| crystal | space group | case | theory | remark | result |
|---|---|---|---|---|---|
| MnFe3O5 | Cmcm | - | r2SCAN+U | - | volume 10.2 Å³ per atom |
| CuMg2GaS4 | I-4 | - | DFT-r2SCAN | - | density 3.14 g/cm³; energy above competing phases 33 meV/atom; cohesive energy 3.90 eV/atom |
| HfPd5 | Cmmm | (1 3 1) facet | DFT-r2SCAN | on (131), O next to Hf, H to Hf and Pd | barrier to splitting adsorbed H2O in r2SCAN 0.29 eV; transition-state energy for splitting H2O in r2SCAN -0.706 eV |
| Sc3RhO | Cmcm | interstitial He | DFT-r2SCAN | in a cell of 20 atoms | binding energy of one added He atom -2.14 eV; volume that one added He atom takes up 3.3 Å³ |
| Y5Sb4Te | Immm | - | DFT-r2SCAN | - | volume 29.8 Å³ per atom |
| Ag8Mg16Ga7SbTe32 | I-42m | - | HSEsol | - | volume 31.8 Å³ per atom |
| NaV2O4 | Pmmn | (010) surface | r2SCAN+U | - | adsorption energy of H2O on a metal or metalloid ion -1.10 eV; adsorption energy of NH3 on a metal or metalloid ion -0.82 eV; adsorption energy of H2O on a metal or metalloid ion less that of NH3 -0.28 eV |
| Pb2TmSbO6 | C2/c | - | a fit to the RPA's screening (on r2SCAN's bands) | - | inverse range of the screening 1.37 Å⁻¹ |
| Mg2Zr3O8 | C2/m | - | DFT-r2SCAN | - | depth of the self-trapped hole's level 2.51 eV; hole self-trapping energy 0.852 eV |
| A15 Mo3Pt | - | - | DFT-r2SCAN | - | energy of formation -0.11 eV per atom |
| NaNb2O4 | Pbcm | (0 1 0) facet, slab: large | DFT-r2SCAN | - | adsorption energy of CO by r2SCAN -0.41 eV |
| Si2(CN2)N2 | Aea2 | - | DD-r2SCANH | - | calculated band gap 7.24 eV |